Simulation summary

Calculations on Ru8Ge in I4/mmm with PET-OMat-S (machine-learned potential) yield a K_0 of 260 GPa. With GGA-PBEsol, we obtain for KGaSnS4 in I-4 a cell volume per atom of 27.8 Å3/atom. Calculations on PdNi2Si6 in I4/mmm with r²SCAN yield a cell volume per atom of 14.0 Å3/atom. With OFR2, we obtain for W2V2S5Te3 in Pm (remark: doubtful: it includes the strain energy of another functional's geometry) a ΔE_f of -0.66 eV per atom. With EAM (force field), we obtain for Ti4TaAl5 in P4/mmm (biaxially strained by -0.8% in the (001) plane) (remark: doubtful: it relaxed to a cell whose proportions differ from the given one's by over 8%) a cell volume per atom of 17.4 Å3/atom. Calculations on CaAu2Sn7 in I4/mmm (+0.75% uniaxial strain along [001]) with r²SCAN yield a calculated energy band gap of 0.00 eV. With LDA, we obtain for Sr2CuPd3P4 in P-4m2 (+3% biaxial strain in the (001) plane, other dimensions held) a calculated energy band gap of 0.00 eV. With BEEF-vdW, we obtain for Co3Ni3Sn2 in R3m a cell volume per atom of 13.3 Å3/atom.